Computed values

We ran PBE+D3(BJ) on a two-dimensional crystal of rhombohedral GeSe6Sn2 [R-3] (3 layers) and found that its computed direct band gap is 0.535 eV.
When the (10-10) surface of SrCa2F6 [P-3m1] (10.2 Å film) is calculated with HSE06@PBE, the computed direct band gap is 7.917 eV.
We ran rev-vdW-DF2 on BiBr3 [C2/m] and found that its computed direct band gap is 2.608 eV.
We ran HSE06@PBE on trigonal As3Ga5InP3 (10-10) [P31m] (18.1 Å film) and found that its computed direct band gap is 1.588 eV.
We ran HSE03 on orthorhombic Sb2Se3 [Pnma] and found that its computed direct band gap is 1.118 eV. As measured, it has a smallest direct gap of 1.17 eV (orthorhombic, 298 K).
We ran hybrid DFT (HSE06) on a (111)-oriented film of F2Sr (about 10 Å thick, with H for the outermost F) and found that its computed direct band gap is 6.001 eV.
When trigonal BeMgO2 [P3m1] is calculated with HSE06@PBE, the computed direct band gap is 6.131 eV.
We ran PBE0@PBE on beta-Ge3N4 [P63/m] and found that its computed direct band gap is 4.160 eV.
We ran DFT-PBE on cubic Au2KRb [Fm-3m] (remark: doubtful: the gap is so narrow that the bands may be crossed or inverted) and found that its computed direct band gap is 1.412 eV.
We ran HSE06@PBE on monoclinic Cs4F5Rb [C2/m] and found that its computed direct band gap is 7.512 eV.
We ran WC on trigonal Mg2S3Sn (10-10) [P-3m1] (13.1 Å film) and found that its computed direct band gap is 1.188 eV.
When the (100) surface of MgZnHgTe3 [Imm2] (4.5 Å film) is calculated with DFT-PBE, the computed direct band gap is 2.199 eV.
We ran DFT (LDA) on orthorhombic AlGa4Sb5 (100) [Imm2] (6.6 Å film) (remark: doubtful: the gap is so narrow that the bands may be crossed or inverted) and found that its computed direct band gap is 0.263 eV. Experimentally, Al0.2Ga0.8Sb (alloy, F-43m) has a band gap of 0.94 eV (300 K, cast ingot, p-type 8.6e17 to 2.8e18 cm-3, optical).
We ran hybrid DFT (HSE06) on orthorhombic HfSiTe4 (110) [Cmc2_1] (11.4 Å film) and found that its computed direct band gap is 0.995 eV.
When rhombohedral InSbSeTe2 [R3m] is calculated with hybrid DFT (HSE06), the computed direct band gap is 1.071 eV.
We ran HSE06@PBE on the (001) surface of ZrNF [P21/c] (7.9 Å film) and found that its computed direct band gap is 2.393 eV.